compound, space group, functional, volume [Å^3/atom]
F₇HfLu, "Imm2, orthorhombic", r²SCAN, 15.2